Compound, Case, Method, Remark, Molecular adsorption energy (negative if bound) [eV]
amorphous HfO2 with 6.7 OH per nm², "HfCl4 adsorbed on a full inhibitor layer of pinacolborane (bound by HBpin + H* → BC6H12O2* + H2; 3.3 per nm²), less one molecule per cell,, 1.19 nm² cell", r2SCAN+rVV10, not checked against measurements; it binds more strongly between the inhibitors; one patch of a glass that a learned potential made, -0.59